Simulation summary

According to PBE, a neutral Cu vacancy in Be4CuZn (F-43m) (48-atom cell, from the pure elements) has a formation energy of 1.50 eV.
At the MACE-MPA-0 (machine-learned potential) level, FeSeS (Pmn2₁, #31) shows a bulk modulus of 137 GPa.
At the PBEsol+D3(BJ) level, the (010) surface of Pb3GeSn2 (Imm2) (20.9 Å film) (remark: doubtful: it includes the strain energy of another functional's geometry) shows a surface energy of 0.73 J/m2.
According to PBE, a N substitutional on O (NO) in TlNaO₂ (R3̄m, #166) (substituted fraction x = 1/14) has a substitution energy of 4.65 eV.
According to PBE, the (11-20) surface of NaBiSSe (R3m) (8.3 Å film) has an electron affinity of 3.13 eV.
According to PBE, a film, in (010) orientation, of SnTiO₄ (~10 Å slab cut parallel to {110} of the tetragonal parent structure, with S occupying the outermost O sites) has a work function of 5.72 eV.
At the PBEsol level, the (110) surface of zinc-blende SiGe (F-43m) (5.9 Å film, hydrogen-capped) shows a distance between the film's outermost nuclei other than H of 3.876 Å and a shortest distance between two atoms other than H of 2.390 Å.
At the GFN1-xTB (tight binding) level, W₂Nb₂S₅Se₃ (Pm, #6) (remark: doubtful: the average over energy may be far from the value at the Fermi level itself, and can even change the other way) shows a density of states within about 0.4 eV of the Fermi level of 0.517 states/eV per atom.
At the PBEsol level, WTaC (P3m1, #156) shows a density of states within about 0.4 eV of the Fermi level of 0.344 states/eV per atom.
At the r2SCAN level, Al₂CuAg(110) (P4mm, #99) (8.0 Å slab) shows a density of states within about 0.2 eV of the Fermi level of 0.355 states/eV per atom.
Experiment gives Au (fcc, Fm-3m) a work function of 5.26 eV (single crystal, (111) face). At the PBEsol level, body-centered cubic Au(111) (17.8 Å slab) shows a work function of 5.08 eV.
At the r2SCAN level, Na substituting for Ca in CaLa2S4 (I-42d) (1 in 4) shows a lattice constant a of 8.660 Å, a lattice constant c of 8.786 Å, a mean distance from the doped site to its 8 nearest neighbours of 3.070 Å and a change in volume per atom of -0.089 %.
According to HSE06@PBE, a neutral Si-on-C antisite (site 2 of 4) in ZrSi5C6 (R3) (24-atom cell) has a calculated widest gap near the Fermi level of 1.733 eV and a calculated gap between filled and empty levels of 1.733 eV.
According to HSE06, an Al substitutional on Si (AlSi) in TiSiO₄ (F4̄3m, #216) (substituted fraction x = 1/4) has a calculated widest gap near the Fermi level of 5.691 eV, a calculated gap between filled and empty levels of 0.000 eV, a net spin moment of the cell of 1 μB and a largest spin moment on one atom of 0.110 μB.
According to PBE, ordered In₀.₅Ga₀.₅Bi(112̄0) (P3m1, #156) (9.4 Å slab) has an ionization energy of 4.34 eV.
At the PBE+D3 level, BiSbS₃ (Cm, #8) shows a calculated smallest direct gap of 0.625 eV.